Computed values

## hcp Pb [P63/mmc], (0001) surface, 14.6 Å film
GGA-PBEsol results
work function φ: 3.9 eV
expt.: Pb (fcc, Fm-3m): work function 4.25 eV (photoelectric emission)

## C49 ZrSi2 (001), 3.7 Å slab
r2SCAN meta-GGA results
work function φ: 4.1 eV
expt.: ZrSi2 (Cmcm): work function 3.95 eV

## NiCoFe (100) [I4mm], 3.7 Å slab
GGA-PBEsol results
work function φ: 4.4 eV

## VTiSi4 (010) [P2/c], 16.9 Å slab
GGA-PBEsol results
work function φ: 3.9 eV